{"compound": "gaseous ZrF(NMe2)2", "system": "name: bis(dimethylamido)fluorozirconium", "method": "ωB97M-V//ωB97X-D3(BJ)", "Zr(4d) character of the hole left by vertical ionisation [%]": 64, "Zr(5s) character of the hole left by vertical ionisation [%]": 32, "RMS radius of the orbital vacated by vertical ionization [Å]": 1.7}
{"compound": "gaseous ZrF2Cl", "system": "name: chlorodifluorozirconium", "method": "ωB97M-V//ωB97X-D3(BJ)", "Zr(4d) character of the hole left by vertical ionisation [%]": 65, "Zr(5s) character of the hole left by vertical ionisation [%]": 29, "ionized-orbital character not attributable to occupied free-atom shells (vertical ionization) [%]": 4, "RMS radius of the orbital vacated by vertical ionization [Å]": 1.5}